Calculated properties

Compound & Symmetry & Functional & Magnetic moment per atom [μB per atom] \\
\hline
TlY2F7 & Pmmn & r²SCAN & 0.00 \\
Ag$_{2}$BrI & Fd$\bar{3}$m & r2SCAN+rVV10 & 0.00 \\